m-Hf0.5Zr0.5O2 (-111) slab in vacuum (P21/c, 6 cation layers), Hf and Zr in alternate planes, with 2 H2O taken up on each face, doped with 1 Si for Hf per 44 Å² cell, dopants in the second cation layer at the face with the higher vacuum level before doping / LDA on r2SCAN+rVV10 geometries (remark: not checked against measurements) / E_sol (α-cristobalite in, m-HfO2 out) 1.455 eV per Si